DFT results

formula  system  method  remark  workfunction [eV]
GeSb$_2$S$_4$  isolated sheet, on the lattice of GeSb2Se4  LDA  doubtful  6.29
NbSe2  sheet, +1.5% uniaxial strain in its plane, at right angles to a shortest lattice vector  PBE  -  5.55
Re$_2$S$_3$Se  isolated sheet  LDA  doubtful  4.56
Hf$_3$S$_2$Se$_2$Te$_2$  isolated sheet, -0.5% biaxial strain in its plane  PBEsol  -  4.94
Sb$_2$OSe$_2$  isolated sheet  optB88-vdW  -  4.74
vanadium(IV) selenide  isolated sheet, on the lattice of VS2  LDA  -  5.12
TaSSe  isolated sheet  PBEsol  doubtful  5.75
TiSSe  isolated sheet  LDA  doubtful  5.53
Zr$_2$SnPtTe$_8$  isolated sheet  LDA  -  5.00
SnSeTe  isolated sheet, on the lattice of MoSeTe  LDA  doubtful  5.77
Cd2AsBr  atomically thin sheet, uniaxial strain of +2.4% in the sheet plane, transverse to the shortest primitive vector  PBEsol  -  4.67
TiSnSe$_4$  isolated sheet  LDA  -  5.93